DFT results

Formula & Space group & System & Functional & Mean in-plane stress σ$_∥$ (positive = tensile) [GPa] \\
\hline
rhombohedral InGaO$_3$ & R32, #155 & +2.4% biaxial strain in the (0001) plane & PBE & 7.907 \\